According to PBE, H3CO–Si–O–Si(NH)–OH dimers at +1.5% strain has a destabilization energy from strain and crowding of 0.36 eV per dimer and an ionization potential of 4.59 eV.

At the PBE level, the H3CO–Si(O)–CH2–Si–H surface dimer shows a destabilization energy from strain and crowding of 1.02 eV per dimer and an ionization potential of 3.62 eV.

At the PBE level, the HO–Si(O)–S–Si(O)(O)–NH2 dimer on a +2% strained surface shows a destabilization energy from strain and crowding of 1.08 eV per dimer and an ionization potential of 4.79 eV.

At the PBE level, the Si(NH)–O–Si dimer capped with H2N on the left and F on the right (+0.5% strain) shows a destabilization energy from strain and crowding of 0.52 eV per dimer and an ionization potential of 4.37 eV.

According to PBE, the H–Si–O–Si–F dimer structure under +0.5% strain has a destabilization energy from strain and crowding of 0.00 eV per dimer and an ionization potential of 5.58 eV.

At the PBE level, a surface with H2N–Si(O)–O–Si–OH dimers under −1% strain shows a destabilization energy from strain and crowding of 0.30 eV per dimer and an ionization potential of 4.36 eV.

According to PBE, a +1%-strained surface of H3CO–Si–Si–Br dimers has a destabilization energy from strain and crowding of 0.09 eV per dimer and an ionization potential of 4.57 eV.

At the PBE level, the +1.5%-strained NC–Si–Si–CN dimer configuration shows a destabilization energy from strain and crowding of 0.47 eV per dimer and an ionization potential of 8.43 eV.